First-principles data

Crystal, Space group, Case, Theory, Remark, Relative energy vs. the P-6m2 polymorph [meV atom⁻¹]
hexagonal SiC, "P-6m2, hexagonal", started as WC type, PBE, doubtful: it includes the strain energy of another functional's geometry, 798.0
L10 AuCu, -, -, PBE+D3(BJ), doubtful: it includes the strain energy of another functional's geometry, -99.64
LuY, R-3m, -, SCAN, doubtful: it includes the strain energy of another functional's geometry, 42.38
B11 TiCu, -, -, PBEsol, doubtful: it includes the strain energy of another functional's geometry, -244.1
TiCo, R-3m, -, MACE-MPA-0 (machine-learned potential), -, -16.46
BN, Fmm2, -, SevenNet-0 (machine-learned potential), doubtful: it includes the strain energy of another functional's geometry, -0.74
rhombohedral ordered Cd0.5Hg0.5Te, "R3m, rhombohedral", -, PET-MAD-S 1.6 (machine-learned potential), -, -143.7